Simulation summary

## Ga(C2H5)3 + Br → Ga(C2H4)(C2H5)2 + HBr abstraction transition state in the gas phase, on the doublet surface
ωB97X-D3(BJ) results
magnitude of the imaginary vibrational frequency: 95 cm⁻¹
Hirshfeld fragment charge (first reactant): 0.10 e
excess of spin-up over spin-down electrons on the first reactant's atoms: 0.90

## transition state of the gas-phase reaction CoCp(CO)2 + SiF(OSiH3)3 → CoF(CO)2 + Si(OSiH3)3(cyclo[CHCHCHCHCH]), triplet path, step 1 of 2; second reactant: a molecular model of a fluoride; surface modeled: silica
ωB97X-D3(BJ) results
remark: another of the model's groups binds in the highest saddle, which may lie too low
magnitude of the imaginary vibrational frequency: 64 cm⁻¹
internuclear distance R(Co–O) of the additional bond between the two reactant fragments: 2.10 Å
Co-O Mayer bond order (extra bond between the reactants): 0.28
Hirshfeld fragment charge (first reactant): 0.34 e
excess of spin-up over spin-down electrons on the first reactant's atoms: 1.96

## transition state of the gas-phase abstraction Cu(P(CH3)3)(acac) + H → Cu(P(CH2)(CH3)2)(acac) + H2, doublet path; acac: acetylacetonate
ωB97X-D3(BJ) results
magnitude of the imaginary vibrational frequency: 1506 cm⁻¹
Hirshfeld fragment charge (first reactant): 0.03 e
excess of spin-up over spin-down electrons on the first reactant's atoms: 0.60

## transition state for the gas-phase ligand-exchange reaction IrCl(CO)3 + Si2H6 → IrH(CO)3 + SiH3SiH2Cl, reaction step 1 of 2 on the singlet potential energy surface
ωB97X-D3(BJ) results
magnitude of the imaginary vibrational frequency: 156 cm⁻¹
internuclear distance R(Ir–Si) of the additional bond between the two reactant fragments: 2.68 Å
Ir-Si Mayer bond order (extra bond between the reactants): 0.28
Hirshfeld fragment charge (first reactant): 0.04 e

## gas-phase protolysis TS, VOCl3 + (CH3)3CNH2 ⟶ VO((CH3)3CNH)Cl2 + HCl, via the spin-singlet route
ωB97X-D3(BJ) results
magnitude of the imaginary vibrational frequency: 1014 cm⁻¹
Hirshfeld fragment charge (first reactant): -0.23 e

## transition state of the gas-phase ligand exchange Cu(dmap)2 + BCl3 → Cu(dmap)Cl + BCl2OCH(CH2N(CH3)2)(CH3), doublet path; dmap: 1-dimethylamino-2-propoxide
ωB97X-D3(BJ) results
magnitude of the imaginary vibrational frequency: 78 cm⁻¹
Hirshfeld fragment charge (first reactant): 0.38 e
excess of spin-up over spin-down electrons on the first reactant's atoms: 0.96